Computed values

Si0.5Ge0.5(100)-(2×1), with one H on each dimer atom versus amorphous SiO2 with 4.1 OH per nm², initial uptake of tricarbonyl(trimethylenemethane)ruthenium with no inhibitor, under 10 Pa of precursor; transition-state theory on rev-vdW-DF2//r2SCAN+rVV10 (no better than guessing on published processes) (remark: this method missed its lab check on sticking probabilities; first steps on ideal surfaces, not a film's selectivity; one patch of a glass that a learned potential made; the limits are for a further step that takes 1 s or no time; the reference surface relaxed to a lower form; the slab has a lower form; this approach missed its lab check on selectivity; uptake on H-terminated SiGe is rough); lower bound of the base-10 logarithm of the relative uptake rate on hydrogen-terminated SiGe versus SiO₂ at 250 °C -7.1; lower bound of the base-10 logarithm of the relative uptake rate on hydrogen-terminated SiGe versus SiO₂ at 350 °C -5.8; upper limit of log10 S at 250 °C (S = uptake rate on H-terminated SiGe divided by that on SiO₂) -4.7; upper limit of log10 S at 350 °C (S = uptake rate on H-terminated SiGe divided by that on SiO₂) -1.8